Simulation summary

Task: estimate the r2SCAN meta-GGA result for LaEuGe$_2$O$_7$ [#5].
Answer: m*$_{DOS}$ (electrons) 9.2 m0, effective DOS N$_c$ (T = 300 K) 7e+20 cm^-3, energy distance to the next-lowest conduction band with the same spin orientation 3.66 eV, exchange splitting between the conduction band minima of the two spin channels 3.39 eV, m$_h$* 15 m0 and hole density-of-states effective mass 11 m0

Q: What does r2SCAN meta-GGA give for Y$_{12}$Pd$_6$Sn [#204]?
A: The computed E$_g$ (with SOC) is 0.00 eV.

Task: estimate the r2SCAN meta-GGA result for HfTi2NiCu2Al3 [Amm2].
Answer: hafnium 5d density of states at the Fermi energy per eV per hafnium atom 0.59, titanium 3d density of states at the Fermi energy per eV per titanium atom 0.95, nickel 3d density of states at the Fermi energy per eV per nickel atom 0.20, copper 3d density of states at the Fermi energy per eV per copper atom 0.13 and aluminum 3p density of states at the Fermi energy per eV per aluminum atom 0.19

Task: estimate the r2SCAN meta-GGA result for LaAu4Ge [Cmcm].
Answer: DOS at E$_F$ 0.31 per eV per atom

Q: What does r2SCAN+rVV10 give for MgP$_4$O$_6$Cl$_{10}$ [#2]?
A: The mean Bader effective charge Q$_B$ of Mg is 1.80 e, the mean Bader effective charge Q$_B$ of P is 3.36 e, the mean Bader effective charge Q$_B$ of O is -1.53 e and the mean Bader effective charge Q$_B$ of Cl is -0.61 e.

Task: estimate the r2SCAN+U result for BaMoO3 [C2221].
Answer: mean Bader effective charge Q$_B$ of Ba 1.62 e, mean Bader effective charge Q$_B$ of Mo 2.25 e and mean Bader effective charge Q$_B$ of O -1.29 e

Task: estimate the r2SCAN meta-GGA result for TiTa$_2$Nb [#216].
Answer: CIE L* 73, a* value 4, CIELAB b* (+ yellow, − blue) -2 and chroma C* 5

Task: estimate the r2SCAN+rVV10 result for Cs$_2$CeNp$_2$Se$_6$ [#12].
Answer: m*$_{DOS}$ (electrons) 2.6 m0, effective DOS N$_c$ (T = 300 K) 1.1e+20 cm^-3, energy distance to the next-lowest conduction band with the same spin orientation 0.02 eV, exchange splitting between the conduction band minima of the two spin channels 0.79 eV, m$_h$* 18 m0 and hole density-of-states effective mass 14 m0

Q: What does r2SCAN meta-GGA give for ScHf$_2$Rh$_3$ [#123]?
A: The Hf–Rh nearest-neighbor distance is 2.77 Å and the Sc–Rh nearest-neighbor distance is 2.84 Å.

Q: What does r2SCAN+rVV10 give for Sr3LaBi3 [P213]?
A: The EFG tensor eigenvalue V$_{zz}$ for La is -2.94 ×10²¹ V/m², the EFG asymmetry (La) is 0.00, the absolute value of the nuclear quadrupole coupling constant of lanthanum is 14.6 MHz, the highest nuclear quadrupole resonance frequency of lanthanum is 3.13 MHz, the EFG tensor eigenvalue V$_{zz}$ for Bi is 16.1 ×10²¹ V/m² and the EFG asymmetry (Bi) is 0.11.

Task: estimate the r2SCAN meta-GGA result for LiBaScS$_3$ [#63].
Answer: Li–S nearest-neighbor distance 2.33 Å, Sc–S nearest-neighbor distance 2.59 Å and Ba–S nearest-neighbor distance 3.15 Å

Task: estimate the r2SCAN meta-GGA result for iridium-193 Mössbauer spectra of Ba$_4$IrAg$_2$ [#12].
Answer: Ir Mössbauer isomer shift with respect to iridium metal 3.17 mm/s

Task: estimate the r2SCAN meta-GGA result for Ca$_3$Au$_2$Ge$_3$ [#63].
Answer: calcium 3d density of states at the Fermi energy per eV per calcium atom 0.25, gold 5d density of states at the Fermi energy per eV per gold atom 0.10, germanium 4s density of states at the Fermi energy per eV per germanium atom 0.015 and germanium 4p density of states at the Fermi energy per eV per germanium atom 0.48

Q: What does r2SCAN meta-GGA give for Sc$_3$HfSi$_8$ [#25]?
A: The modulus of rigidity is 82.2 GPa, the Young's modulus E is 194 GPa, the Poisson's ratio (μ) is 0.18, the crystal density is 4.47 g/cm3, the B is 96.0 GPa and the universal elastic anisotropy (A$_U$) is 0.89.

Task: estimate the r2SCAN meta-GGA result for Ag$_3$SeF [#14].
Answer: hole eff. mass (9° from a) 0.37 m0, hole mass along the b-axis 0.74 m0 and hole effective mass at 9 degrees from the direction perpendicular to the ab plane 4.5 m0

Task: estimate the r2SCAN+rVV10 result for 1T-VSeS.
Answer: V 3d orbital occupancy per atom 3.8, V 3d-band center vs. E$_F$ (occupied states) -2.77 eV, Se 4p orbital occupancy per atom 4.3, Se 4p-band center vs. E$_F$ (occupied states) -3.29 eV, S 3p orbital occupancy per atom 4.5 and S 3p-band center vs. E$_F$ (occupied states) -3.68 eV

Task: estimate the r2SCAN meta-GGA result for YAsS [#62].
Answer: second-order elastic constant C$_{11}$ 169 GPa, second-order elastic constant C$_{12}$ 38.4 GPa, second-order elastic constant C$_{13}$ 40.0 GPa, second-order elastic constant C$_{22}$ 182 GPa, second-order elastic constant C$_{23}$ 57.4 GPa and second-order elastic constant C$_{33}$ 170 GPa

Q: What does HSE06 hybrid DFT give for Na$_2$W$_2$O$_7$ [#36]?
A: The computed band gap E$_g$ is 3.59 eV.

Q: What does HSE06 hybrid DFT give for RbNaMgBr$_4$ [#11]?
A: The computed band gap E$_g$ is 5.23 eV.

Task: estimate the r2SCAN+rVV10 result for AgAl$_5$Se$_8$ [#111].
Answer: modulus of rigidity 19.4 GPa, Young's modulus E 50.3 GPa, Poisson's ratio (μ) 0.30, crystal density 4.24 g/cm3, B 40.2 GPa and universal elastic anisotropy (A$_U$) 1.1

Task: estimate the r2SCAN meta-GGA result for Y$_3$Rh$_9$Sn$_3$P$_2$ [#189].
Answer: formation energy per atom -0.91 eV atom⁻¹

Task: estimate the r2SCAN meta-GGA result for Sr$_3$Ca$_2$Pd$_2$ [#12].
Answer: CIE L* 81, a* value -1, CIELAB b* (+ yellow, − blue) 18 and chroma C* 18

Task: estimate the r2SCAN meta-GGA result for V$_5$WRu$_4$ [#123].
Answer: Curie temperature 303 K, magnetic transition temperature (MFA) 380 K, Curie-Weiss temperature θ$_{CW}$ 379 K and magnon bandwidth 512 meV

Task: estimate the r2SCAN+rVV10 shifted to the HSE06 gap result for Li2LaCeSe4 [P2/m].
Answer: refractive index in the long-wavelength limit 2.31, optical permittivity ε$_{opt}$ 5.32, real part of the complex refractive index at 589 nm 2.41, Δn (long-wavelength limit) 0.084, optical anisotropy Δn (589 nm) 0.100 and optical absorption edge at 1 μm⁻¹ (direct transitions only) 2.59 eV